DFT results

HSE06@PBE run on InF3 [R-3c] finished: calculated largest gap near EF = 6.056 eV, calculated HOMO-LUMO gap = 6.056 eV; vs measured: band gap = 8.2 eV
DFT-PBEsol run on (10-10)-oriented ZnCu surface [R-3m], 3.8-Å-thick slab finished: average nearest-neighbor distance = 2.483 angstrom, vertical distance between the film's topmost and bottommost nuclei = 2.391 angstrom, shortest nearest-neighbor distance = 2.460 angstrom
PET-OMat-S+D3(BJ) (machine-learned potential) run on (11-20)-oriented Al5P3As2 surface [R3m], 3.9-Å-thick slab finished: surface formation energy = 0.88 J m⁻²
DFT-PBE run on InNbLaC [P63mc] finished: density of electronic states g(E) within roughly 0.4 eV on either side of the Fermi level = 0.662 states/eV per atom
RPBE run on MgCdSnGeO6 [R3] finished: calculated band gap = 1.76 eV
DFT-PBE run on HfGeSi4N8 [I-4] (remark: doubtful) finished: mh* (harmonic average over directions) = 2.126 m_e
HSE06@PBE run on AlGaInAs3 [Imm2] finished: calculated direct band gap = 1.247 eV
DFT-PBEsol run on AlGa3In2AsP5 [Cm] finished: electron effective mass m* = 0.12 m_e